DFT results

transition-state theory on optB88-vdW//r2SCAN+rVV10 predicts that the reaction Hf(MeCp)2Me(OMe) → C14H19HfO* + H* (by C-H scission; Hf(MeCp)2Me(OMe) = methoxo(methyl)bis(methylcyclopentadienyl)hafnium) on bare Ru(0001) surface (supercell area 1.01 nm², p_gas = 10 Pa) (remark: r2SCAN+rVV10 missed its lab check on sticking probabilities; crowded by its periodic images; other bonds change too; the adsorbed molecule has a nearly broken bond) has a base-10 logarithm of the per-site net rate in s⁻¹ at 150 °C, assuming no competing reactions of 4.1, a base-10 logarithm of the per-site net rate in s⁻¹ at 250 °C, assuming no competing reactions of 4.1, a base-10 logarithm of the per-site net rate in s⁻¹ at 350 °C, assuming no competing reactions of 4.0 and a base-10 logarithm of the per-site net rate in s⁻¹ at 450 °C, assuming no competing reactions of 4.0.

transition-state theory on r2SCAN+rVV10 gives GaCl3 adsorbed on a full inhibitor layer of (dimethylamino)trimethylsilane (bound by SiMe3(NMe2) + H* → SiC3H9* + C2H7N; 2.5 per nm²) on OH-terminated amorphous HfO2 (6.7 OH nm⁻²) (supercell area 1.19 nm², p_gas = 10 Pa) (remark: not checked against measurements; one patch of a glass that a learned potential made; with estimated vibrations) a log₁₀ of the equilibrium fractional surface coverage of the undissociated molecule at 250 °C, reactions excluded of 0.0.

r2SCAN+rVV10 predicts that an inhibitor layer of p-toluidine (bound by toluidine → C7H8N* + ½ H2) on clean (100)-oriented TiN surface (slab cell with a surface area of 1.78 nm²) (remark: this method missed its lab check on layers' densities and losses) has a reaction energy per newly adsorbed molecule as the surface density rises from 0 to 0.6 molecules/nm² of -1.39 eV.

optB88-vdW//r2SCAN+rVV10 predicts that MoCl5 adsorbed on a full inhibitor layer of butanal (bound by butanal → C4H7O* + ½ H2; 4.0 per nm²), less one molecule per cell, on bare W(110) (1.48 nm² cell) (remark: not checked against measurements; the inhibitors move aside, over an unknown barrier) has a molecular adsorption energy (negative if bound) of -3.97 eV.

r2SCAN+rVV10 predicts that the reaction Ru(tmm)(CO)3 → Ru(tmm)(CO)2* + CO* (Ru(tmm)(CO)3 = tricarbonyl(trimethylenemethane)ruthenium) at a full inhibitor layer of (dimethylamino)dimethyl(octyl)silane (bound by SiMe2(nOct)(NMe2) → SiC12H28N* + ½ H2; 1.3 per nm²) on bare Cu(111) surface (slab cell with a surface area of 1.48 nm²) (remark: not checked against measurements; the inhibitors move aside, over an unknown barrier) has an energy change of reaction from isolated reactants to adsorbed products of -0.82 eV.

transition-state theory on r2SCAN+rVV10 predicts that the reaction C6H11O* + H2 → C6H12O + H* at a full inhibitor layer of 3-hexyne (bound by hexyne + H* → C6H11*; 2.8 per nm²) on wurtzite CoO(0001) with 5.7 bridging OH per nm² (a model of cobalt's native oxide) (1.40 nm² cell, gas at 10 Pa) (remark: this method missed its lab check on layers' densities and losses) has a base-10 logarithm of the per-site net rate in s⁻¹ at 150 °C, assuming no competing reactions of -13.7, a base-10 logarithm of the per-site net rate in s⁻¹ at 250 °C, assuming no competing reactions of -9.4, a base-10 logarithm of the per-site net rate in s⁻¹ at 350 °C, assuming no competing reactions of -6.5 and a base-10 logarithm of the per-site net rate in s⁻¹ at 450 °C, assuming no competing reactions of -4.5.

optB88-vdW//r2SCAN+rVV10 predicts that the reaction Ru(tmm)(CO)3 → Ru(tmm)(CO)2* + CO (Ru(tmm)(CO)3 = tricarbonyl(trimethylenemethane)ruthenium) at a full inhibitor layer of (dimethylamino)trimethylsilane (bound by SiMe3(NMe2) + H* → SiC3H9* + C2H7N; 3.4 per nm²), less one molecule per cell, on 2×1 reconstruction of Si(100) with one OH and one H coadsorbed on each dimer and OH at the same end of every dimer in a row (slab cell with a surface area of 1.18 nm²) (remark: not checked against measurements) has an energy change of reaction from isolated reactants to adsorbed products of 0.91 eV and a reaction energy between isolated reactants and isolated products of 0.94 eV.

transition-state theory on ωB97M-V//r2SCAN+rVV10 predicts that the reaction Ru(tmm)(CO)3 → Ru(tmm)(CO)2* + CO (Ru(tmm)(CO)3 = tricarbonyl(trimethylenemethane)ruthenium) on Si0.5Ge0.5(100), with OH on each dimer's Si and H on its Ge, on alternate sides of the row (1.22 nm² cell, gas at 10 Pa) (remark: r2SCAN+rVV10 missed its lab check on sticking probabilities; one random arrangement of the alloy; with estimated vibrations) has a base-10 logarithm of the per-site net rate in s⁻¹ at 150 °C, assuming no competing reactions of -13.6, a base-10 logarithm of the per-site net rate in s⁻¹ at 250 °C, assuming no competing reactions of -11.3, a base-10 logarithm of the per-site net rate in s⁻¹ at 350 °C, assuming no competing reactions of -9.7 and a base-10 logarithm of the per-site net rate in s⁻¹ at 450 °C, assuming no competing reactions of -8.6.

r2SCAN+rVV10 gives the reaction Si(OH)(OtBu)3 → C12H27O4Si* + H* (by O-H scission; Si(OH)(OtBu)3 = tris(tert-butoxy)(hydroxy)silane) at a full inhibitor layer of (dimethylamino)trimethylsilane (bound by SiMe3(NMe2) + H* → SiC3H9* + C2H7N; 2.8 per nm²), less one molecule per cell, on OH-terminated amorphous SiO2 (4.1 OH nm⁻²) (slab cell with a surface area of 1.45 nm²) (remark: not checked against measurements; one patch of a glass that a learned potential made; the slab has a lower form) an energy of the transition state with respect to the separated reactants of 0.76 eV, a transition-state energy relative to the adsorbed state of 1.69 eV, a TS energy on the inhibited surface relative to that on the uninhibited surface, each at its best site of 1.02 eV and an energy change of reaction from isolated reactants to adsorbed products of -1.00 eV.

transition-state theory on ωB97M-V//r2SCAN+rVV10 gives isopropoxodimethylaluminium adsorbed on a full inhibitor layer of (dimethylamino)trimethylsilane (bound by SiMe3(NMe2) + H* → SiC3H9* + C2H7N; 2.7 per nm²) on amorphous Al2O3 with 7.2 OH per nm² (1.11 nm² cell, gas at 10 Pa) (remark: not checked against measurements; one patch of a glass that a learned potential made; the slab has a lower form; with estimated vibrations) a log₁₀ of the equilibrium fractional surface coverage of the undissociated molecule at 250 °C, reactions excluded of -3.8.

r2SCAN+rVV10 predicts that the reaction Mo(PhEt)2 → C16H19Mo* + H* (by C-H scission, on the surface's metal atoms; Mo(PhEt)2 = bis(ethylbenzene)molybdenum) on bare cubic TaN(100), distorted (1.54 nm² cell) (remark: a structure isn't fully relaxed; the ideal slab's distortion is peculiar to this cell) has a d_TS(C–H) of the bond cleaved in the reaction of 1.44 angstrom, a lower bound on the imaginary frequency of the transition state of 1251 cm⁻¹ and a zero-point energy correction to the transition-state energy relative to the separated reactants of -0.25 eV.

transition-state theory on rev-vdW-DF2//r2SCAN+rVV10 predicts that the reaction [C6H6N]* + MoO2Cl2 → Cl* + [C6H6N]MoO2Cl at a full inhibitor layer of aniline (bound by aniline → C6H6N* + ½ H2; 3.9 per nm²), less one molecule per cell, on (110) face of molybdenum with a half monolayer of atomic oxygen adsorbed in threefold hollow positions (2×1 periodicity) (supercell area 1.82 nm², p_gas = 10 Pa) (remark: not checked against measurements; a lower path may exist; from a constrained structure, not a true saddle; the top may be a constrained point on the way into the layer; with estimated vibrations) has a base-10 logarithm of the per-site net rate in s⁻¹ at 250 °C, assuming no competing reactions of -0.8, a base-10 logarithm of the per-site net rate in s⁻¹ at 400 °C, assuming no competing reactions of 0.2 and a base-10 logarithm of the per-site net rate in s⁻¹ at 550 °C, assuming no competing reactions of 0.2.